Task: estimate the r2SCAN+D3(BJ) result for monoclinic C₅H₄N₂O₂ [P2₁/m].
Answer: computed band gap Eg 3.12 eV

Task: estimate the DFT-LDA result for tetragonal FeCo₈ [I4/mmm].
Answer: magnetic moment 1.63 Bohr magnetons per atom